DFT results

[PBEsol+DMFT] vanadium niobium oxide VNbO4 in C2/m, No. 12: computed E_g = 1.21 eV
[EAM (force field)] Ti-Al compound Ti5Al3 in Fmmm, No. 69: Hill shear modulus = 22.42 GPa, Hill Young's modulus E_H = 61.59 GPa, Poisson's ratio (Hill) = 0.373, polycrystalline longitudinal elastic wave velocity v_l = 5.417 km s⁻¹, speed of sound (shear waves, polycrystal) = 2.436 km s⁻¹, Debye temperature Θ_D from the average sound velocity = 314.5 K
[DFT-r2SCAN] barium palladium tin phosphide Ba2Pd6SnP in R-3m, No. 166: unit-cell parameter a = 6.554 angstrom, unit-cell parameter c = 17.90 angstrom
[DFT-r2SCAN] Rb2NbO3F, (100)-oriented film, about 10 Å thick: VBM depth below vacuum = 3.73 eV
[DFT (LDA)] D03 Cu3Al, Au on the Cu site (Au_{Cu}) (next to 8 Cu), 1 in 24: electronic DOS in a window of about ±0.4 eV centered on the Fermi energy = 0.272 states/eV per atom
[r2SCAN+D3(BJ)-ATM] scandium platinum germanide Sc2Pt5Ge in Pbam, No. 55, Au on the Pt site (Au_{Pt}) (site 2 of 3), 10% Au: electronic DOS in a window of about ±0.4 eV centered on the Fermi energy = 0.430 states/eV per atom
[r2SCAN+SOC] yttrium rhodium phosphide Y2Rh5P2 in P4/mmm, No. 123, neutral P-site vacancy (V_{P}), 36-atom cell: electronic DOS in a window of about ±0.4 eV centered on the Fermi energy = 0.548 states/eV per atom
[DFT-r2SCAN] AgAlSnTe4 in I-4, Hg substituting for Al, 1 in 5: unit-cell parameter a = 6.276 angstrom, unit-cell parameter c = 12.03 angstrom, avg. dopant–NN distance (4 neighbors) = 2.839 angstrom, volumetric strain based on volume per atom = -0.418 %